At the r2SCAN + dilute-defect thermodynamics level, the ruthenium silicide Ru2Si (No. 62) (0.2 at.% excess Ru) (remark: this method missed its lab check on diffusion in compounds) shows an effective activation energy for diffusion via Ru vacancies along the b axis at 300 °C (formation + migration) of 3.35 eV, an effective activation energy for diffusion via Si vacancies along the b axis at 300 °C (formation + migration) of 3.58 eV and an apparent activation energy for b-axis diffusion at 300 °C, Ru interstitial mechanism, formation plus migration of 4.21 eV.

At the PBEsol + dilute-defect thermodynamics level, RuSi (Pm-3m) (0.2 at.% excess Ru) (remark: the same calculation in r2SCAN missed its lab check on diffusion in compounds) shows an Ea,eff(V_Ru, 300 °C), formation plus migration of 5.76 eV, an Ea,eff(V_Si, 300 °C), formation plus migration of 1.99 eV, a Q_eff (300 °C, Ru antisite-vacancy pair, formation + migration) of 4.38 eV and a Q_eff for diffusion via divacancies at 300 °C, E_f + Em of 4.31 eV.